Computed values

Formula, Space group, Case, Functional, Remark, Result
formation of [CrO2(O2)(H2O)] and H2O from [CrO2(OH)2] and H2O2 in aqueous solution, -, "ligand, in any protonation state: peroxide", r²SCAN-D4/SMD//B3LYP-D4 with 12 explicit outer waters, "not checked against measurements, and ωB97M-V/SMD's mean absolute error on binding constants is 1.8 log units; a species often fell apart among outer waters", decimal logarithm of the equilibrium constant K at 25 °C 7.1
Y-substituted wurtzite Al0.67Sc0.33N (16.7% cation-site substitution), -, "stress-free, one quasi-random Al24Sc16Y8N48 cell", DFT (PBEsol), -, longitudinal wave velocity along the c axis at constant electric displacement 7.49 km s⁻¹
clean (001) surface of C54-TiSi2, -, "H2O adsorbed on a full inhibitor layer of (dimethylamino)trimethylsilane (bound by SiMe3(NMe2) → SiC3H9* + C2H6N*; 1.3 per nm²), 1.57 nm² cell", transition-state theory on optB88-vdW//r²SCAN+rVV10, r2SCAN+rVV10 missed its lab check on layers' densities and losses; the slab has a lower form, molecular desorption activation energy from the local Arrhenius slope at 250 °C 0.54 eV; log10 of the rate coefficient for molecular desorption in s⁻¹ at 150 °C 9.3; log10 of the rate coefficient for molecular desorption in s⁻¹ at 250 °C 10.5; log10 of the rate coefficient for molecular desorption in s⁻¹ at 350 °C 11.3; log10 of the rate coefficient for molecular desorption in s⁻¹ at 450 °C 11.9
Al3Ti, No. 139, "suspended (001)-oriented film, 1.07 nm in thickness,, D022 structure, 5 atomic layers, both faces Al-terminated, 300 K, current along [110]", DFT (r2SCAN), not checked against measurements, "G_ball/W 5.30 G₀/nm; ballistic conductance normalised to cross-sectional area 0.384 ×10¹⁵ S/m²; Sharvin conductance per unit area relative to the bulk value 0.777; relative conductivity σ/σ_bulk (constant-τ approximation, same τ for both) 0.522"
neutral C atom interacting with a neutral V atom in vacuum, -, "lowest electronic state found, positive if the V end is positive", scalar-relativistic r²SCAN, -, net electric dipole at a pair distance of 0.35 Å 1.56 D; net electric dipole at a pair distance of 0.4 Å 0.83 D; net electric dipole at a pair distance of 0.45 Å 0.40 D; net electric dipole at a pair distance of 0.5 Å -2.83 D; net electric dipole at a pair distance of 0.6 Å -3.33 D; net electric dipole at a pair distance of 0.7 Å -3.32 D
aqueous species VF5(H2O)²⁻, -, "octahedral, triplet", B3LYP-D4/C-PCM with no outer waters, -, O–H bond length of the H with the most positive partial charge 0.971 Å; zero-point energy 86.2 kJ/mol; number of atoms coordinated to V 6
reaction Ni(acac)* + O* → Ni* + CH3C(O)2CHC(CH3)O* on Ni(111), -, acac: acetylacetonate, harmonic transition-state theory on optB88-vdW//rev-vdW-DF2, "the same calculation in rev-vdW-DF2 missed its lab check on barriers; only an estimate, as no saddle converged", "log10 of the site-normalized forward rate constant in s⁻¹ at unit coverages, 200 °C -7.6; log10 of the site-normalized forward rate constant in s⁻¹ at unit coverages, 300 °C -4.3; log10 of the site-normalized forward rate constant in s⁻¹ at unit coverages, 400 °C -1.9; log₁₀(k_−1/s⁻¹), reverse step, per site with θ = 1 for each reacting adsorbate, T = 300 °C 10.5"
bare RuAl(110), -, "Mo atom (bonded to 5 Cl, and to Al of the surface) of intact adsorbed MoCl5, coverage 1.00 per nm²", r²SCAN+rVV10, "at best metastable, as a reacted form is lower", Mo-Cl bond length (min) 2.35 Å; largest bond length d(Mo–Cl) 2.45 Å; r(Mo_ads–Al_surf) 2.58 Å; height z (z = 0 at the top heavy atom of the adsorbate-free surface) 2.3 Å
4H-CSi, -, "hydrogen-vacancy pair (H_i–v_Si), 4H polytype, charge -1, spin 1, on the hexagonal site of Si, about C3v symmetry, nucleus: C with 1 H at 1.10 Å and 3 Si at 1.86 Å, 3.31 Å from the atom with the most spin", hybrid DFT (HSE06), -, isotropic ¹³C hyperfine coupling constant -5.84 MHz; dipolar ¹³C hyperfine coupling constant T (A∥ = a_iso + 2T) -0.10 MHz; Voronoi atomic spin population ρ 0.006 electrons; l = 0 projected spin population in the atom's PAW sphere -0.001 electrons; integrated p spin density inside the atomic PAW sphere 0.003 electrons
CH2NCH2* dissociation into CH2N* and CH2* on the Hf/N-terminated HfN(100) surface, -, -, optB88-vdW//rev-vdW-DF2, not checked against measurements; the program warned about an electronic state, ΔE of reaction with adsorbates at infinite separation 0.26 eV
amorphous In-Ga-Zn oxide (In:Ga:Zn = 1:1:2), -, "Zn atom (bonded to 4 O; 2.53 Å from the defect) at interstitial H (charge -1; as a hydroxyl; nearest metals Ga at 2.3 Å, Zn at 2.4 Å, Zn at 2.5 Å, Zn at 2.5 Å and In at 3.1 Å)", HSE06 on r²SCAN geometries, "such values missed their lab check; a learned potential made the glass; it may ionize in a larger cell; metals trap two of the electrons, and in HSE06 such forms are almost never as stable as charge +1; the sign means little, as η is near 1", ⁶⁷Zn C_Q -36.2 MHz
amorphous SiO2 surface with OH at an areal density of 4.1 nm⁻², -, "surface O atom (bonded to Si, and to Si of the adsorbate; 0.4 Å below the adsorbate-free surface's top heavy atom) beside the adsorbed product of the step O-H* + SiH(NMe2)3 → O-SiH(NMe2)2* + HNMe2, coverage 0.69 per nm²", r²SCAN+rVV10, "one small patch, and a learned potential made the glass; the surface is metastable, as it has a lower form; the product may have lower forms", d(O–Si) 1.61 Å; interatomic distance of the O-Si bond (substrate to adsorbate) 1.64 Å
GaP, No. 216, "Mn replacing Ga at the coherent twin interface with (111) twin plane, a rotation twin, charge -1", DFT (r2SCAN), -, "manganese Bader net charge at the nearest site to the fault plane 1.01 e; distance between manganese and its closest atom, for Mn on the site nearest the fault plane 2.402 Å; Bader charge of Mn far from the fault 1.01 e; shortest interatomic distance to Mn at a site far from the fault 2.397 Å"
the aqueous equilibrium [TeCl(OH)3(H2O)2] + Cl⁻ + H⁺ ⇌ [TeCl2(OH)2(H2O)] + 2 H2O, -, -, PBE0-D3(BJ)/SMD//B3LYP-D4 with no outer waters and a literature proton hydration energy, "not checked against measurements, and ωB97M-V/SMD's mean absolute error on binding constants is 8.1 log units", decimal logarithm of the equilibrium constant K at 25 °C 9.4
Heusler Pd2ScAl, Fm-3m, r2SCAN structure, DFT (PBEsol), the lattice has imaginary phonons at 295 K in one or more functionals, "resistivity–mean free path product, constant-λ approximation 9.66 ×10⁻¹⁶ Ω m²"
cleavage of the W–O bond by aqueous Cl⁻ in the WO2(OH)-OWO2OH cluster model of WO3, -, "3 further explicit waters, etchant at 1 mol/L, a path on which the metal first binds the new group", LC-ωPBE-D3(BJ)/SMD//B3LYP-D4, "this method missed its lab check; includes the metal's uptake of water; the metal may hold too few waters; forms with a further bridge, which can be much lower, were left out", "ΔG of the reactant complex vs. separated reactants (25 °C) -17.0 kJ/mol; Gibbs free energy of the first transition state (W-Cl bond formation) relative to the separated reactants at 25 °C 1.6 kJ/mol; G_rel of the 1st intermediate (intact bond, new metal-bound group other than H2O, T = 25 °C, referenced to separated reactants) -37.3 kJ/mol; G(TS2) − G(separated reactants) for H transfer at 25 °C -6.4 kJ/mol; Gibbs free energy change at 25 °C from the separated reactants to the second intermediate, with the bond intact and a new non-water ligand on the metal center -5.5 kJ/mol; free energy at 25 °C of the third activated complex (cleavage of the W-O bond) with the separated reactants taken as zero 5.1 kJ/mol"